r2SCAN shifted to the HSE06 gap gives Ag7Hf6F31 [R-3] a refractive index at long wavelengths of 1.65, an electronic permittivity of 2.73, a refractive index at 589 nm of 1.67, a birefringence at long wavelengths of 0.007, a birefringence at 589 nm of 0.008 and a Abbe number of 72.

HSE06 hybrid DFT predicts that C3H12Ag2Br2N6S3 [P2/c] has a calculated band gap of 3.98 eV.

r2SCAN meta-GGA gives BaSrCu2As2 [P-3m1] a mean Bader charge (Ba) of 1.30 e, a mean Bader charge (Sr) of 1.42 e, a mean Bader charge (Cu) of -0.10 e and a mean Bader charge (As) of -1.26 e.

r2SCAN meta-GGA gives Cs2BaOs3O12 [R-3m] a nearest neighbours (Os–O) of 1.77 Å, a nearest neighbours (Ba–O) of 2.78 Å and a nearest neighbours (Cs–O) of 3.00 Å.